First-principles data

When lanthanum palladium copper arsenide (La2Pd4CuAs3) (space group P-4m2, no. 115) is calculated with DFT-r2SCAN, the resistivity × MFP, worst axis is 62.5 ×10⁻¹⁶ Ω m². When cesium rubidium copper antimonide (Cs3Rb2CuSb2) (space group R-3m, no. 166) is calculated with r2SCAN+rVV10, the avg. Bader vol. (Cs) is 40.0 Å3, the avg. Bader vol. (Rb) is 33.3 Å3, the avg. Bader vol. (Cu) is 28.8 Å3 and the avg. Bader vol. (Sb) is 59.7 Å3. When scandium iron cobalt boride (ScFeCoB2) (space group I-4m2, no. 119) is calculated with DFT-r2SCAN, the plasma energy is 4.11 eV, the rms electron group velocity at EF is 4.21 ×10⁵ m/s, the ρ0λ product is 13.5 ×10⁻¹⁶ Ω m², the minimum plasma energy ħω_p is 3.89 eV, the maximum plasma frequency is 4.51 eV and the electrical resistivity times electron mean free path (ρ·λ) for transport along the best axis is 12.7 ×10⁻¹⁶ Ω m². When MgPt2Al9 intermetallic (space group I4_1/amd, no. 141) is calculated with DFT-r2SCAN, the unscreened plasma energy of the conduction electrons is 3.56 eV, the unscreened plasma energy (minimum over polarisation directions) is 3.23 eV, the lowest plasmon energy ħω_pl is 16.98 eV, the plasmonic figure of merit −ε′/ε″ at 633 nm is 0.39, the solar-weighted absorptance of an optically thick sample is 31 % and the fraction of daylight transmitted by a 10-nm-thick film is 13 %. We ran r2SCAN+rVV10 on C10H15ClN4O2S (space group P-1) and found that its energy above hull (E_hull) is 216 meV per atom, its cohesive energy Ec is 4.52 eV atom⁻¹ and its theoretical density is 1.53 g/cc. When titanium nickel germanide (TiNi4Ge) (space group C2/m, no. 12) is calculated with DFT-r2SCAN, the stiffness coefficient c46 is -30.4 GPa. We ran DFT-r2SCAN on AsCMnV (space group P-3m1, no. 164) and found that its mean Bader charge on vanadium atoms is 1.35 e, its mean Bader charge on manganese atoms is 1.06 e, its mean Bader charge on carbon atoms is -1.61 e and its mean Bader charge on arsenic atoms is -0.80 e. We ran r2SCAN + spin-orbit coupling on barium lead fluoride (Ba2PbF8) (space group Cm, no. 8) and found that its spin-splitting energy ΔE (VB) is 0.00 meV and its conduction-band spin splitting Δc is 0.00 meV. We ran r2SCAN+U on RbK2CeBr6 (space group P21/c) and found that its atomic volume is 39 Å³/atom. When Ni9Al2Te (space group P4/mmm) is calculated with DFT-r2SCAN, the formation energy is -0.3 eV atom⁻¹. When Mg3HfNi8 intermetallic (space group R3m, no. 160) is calculated with DFT-r2SCAN, the formation energy is -0.3 eV atom⁻¹. When zinc cobalt iron oxide (ZnCoFe4O8) (space group R3m, no. 160) is calculated with r2SCAN+U, the Pugh ratio (K/G) is 2.66, the longitudinal speed of sound is 7.28 km/s, the speed of sound (transverse waves) is 3.64 km/s, the Debye-averaged speed of sound is 4.09 km/s, the ΘD is 552 K and the minimum lattice thermal conductivity κ_min is 1.7 W m⁻¹ K⁻¹. When thallium thorium telluride (Tl2ThTe3) (space group C2/m, no. 12) is calculated with r2SCAN+rVV10, the mh* at 11° from [101] is 0.31 m0, the m*h,b is 0.41 m0 and the mh* at 13° from [10−1] is 0.49 m0. When WP2 (space group Cmc21) is calculated with DFT-r2SCAN, the stiffness coefficient c44 is 165 GPa, the stiffness coefficient c55 is 162 GPa and the stiffness coefficient c66 is 136 GPa. We ran DFT-r2SCAN on yttrium cobalt germanide (Y3Co4Ge4) (space group I-43m, no. 217) and found that its plasma energy is 2.07 eV, its rms electron group velocity at EF is 2.72 ×10⁵ m/s and its ρ0λ product is 33.3 ×10⁻¹⁶ Ω m². We ran DFT-r2SCAN on PaRuZn2 intermetallic (space group P2_1/m, no. 11) and found that its plasma energy is 2.66 eV, its rms electron group velocity at EF is 3.38 ×10⁵ m/s, its ρ0λ product is 25.1 ×10⁻¹⁶ Ω m², its minimum plasma energy ħω_p is 2.11 eV, its maximum plasma frequency is 3.25 eV and its electrical resistivity times electron mean free path (ρ·λ) for transport along the best axis is 18.6 ×10⁻¹⁶ Ω m². We ran DFT-r2SCAN on actinium ruthenium iridium germanide (AcRuIrGe2) (space group I-4m2, no. 119) and found that its reflectivity (450 nm) is 42 %, its reflectivity (550 nm) is 44 %, its reflectivity (633 nm) is 44 % and its reflectivity (650 nm) is 43 %. We ran DFT-r2SCAN on Fe6AlSi (space group P4/mmm) and found that its reflectivity (450 nm) is 53 %, its reflectivity (550 nm) is 62 %, its reflectivity (633 nm) is 67 % and its reflectivity (650 nm) is 66 %. We ran r2SCAN+U on thallium lead cerium chloride (TlPbCeCl6) (space group P-31c, no. 163) and found that its formation energy is -1.9 eV atom⁻¹. We ran DFT-r2SCAN on YPd4ZnAl2 intermetallic (space group R-3m, no. 166) and found that its NN Pd–Zn separation is 2.49 Å, its NN Pd–Al separation is 2.55 Å and its NN Y–Pd separation is 3.01 Å. When BGaMg2O5 (space group Pbam, no. 55) is calculated with DFT-HSE06, the calculated direct gap Eg^dir is 6.08 eV and the calculated Eg^SOC is 6.08 eV. We ran DFT-r2SCAN on SSe2Zr2 (space group C2/c, no. 15) and found that its absorption cross section per unit volume of a small sphere in water from 400 to 700 nm is 18 μm²/μm³ and its absorption cross section per unit volume of a small sphere in water from 700 to 1350 nm is 11 μm²/μm³. We ran DFT-r2SCAN on Ba2Pt3AuIn4 intermetallic (space group P-4m2, no. 115) and found that its barium 5p occupation number per atom is 6.0, its Ba 5p-band center vs. EF (occupied states) is -13.66 eV, its platinum 5d occupation number per atom is 9.2, its Pt 5d-band center vs. EF (occupied states) is -2.90 eV, its gold 5d occupation number per atom is 9.7 and its Au 5d-band center vs. EF (occupied states) is -4.86 eV. When zirconium rhodium iridium silicide (Zr2RhIr3Si4) (space group P-4m2, no. 115) is calculated with DFT-r2SCAN, the Zr 4d projected DOS at the Fermi level (states/eV per Zr atom) is 1.29, the Rh 4d projected DOS at the Fermi level (states/eV per Rh atom) is 0.24, the Ir 5d projected DOS at the Fermi level (states/eV per Ir atom) is 0.31 and the Si 3p projected DOS at the Fermi level (states/eV per Si atom) is 0.18.